## Mn-doped 3C-SiC (F-43m) with 3.12% of the C sites substituted (1.5×10²¹ cm⁻³), neutral dopants repeated periodically, r2SCAN lattice constants of the undoped host, site symmetry m (Cs), SOC neglected
DFT (r2SCAN) results
remark: not checked against measurements; another form is close in energy, and other methods may prefer it; the valence band edge is ill-defined
mean energy of the minority-spin Mn d level in the conduction band relative to the VBM: 3.35 eV
onset of the minority-spin Mn d-derived conduction-band states above the VBM: 2.00 eV
E_top of the minority-spin Mn d conduction-band level − E_VBM: 4.69 eV
filling of the minority-spin CB level with Mn d character: 0.0 %
Mn weight of the minority-spin Mn d level in the CB: 42 %